Calculated properties

alpha-Al2O3 (R-3c, No. 167), complex formed by a La-for-Al substitution and a vacant O site, net spin 1 μB at charge +1 and 0 μB at charge 0 | DD-r²SCAN (remark: such values missed their lab check) | emission width at 0 K (electron capture at charge +1): 0.71 eV | emission width at 0 K (hole capture at charge 0): 0.73 eV